Calculated properties

- atomic N adsorbed on fluorinated α-Al2O3(0001), with 15.3 bridging F per nm², coverage 0.73 per nm²: r2SCAN+rVV10 smallest interatomic distance between non-bonded adsorbate N and surface F atoms 3.12 Å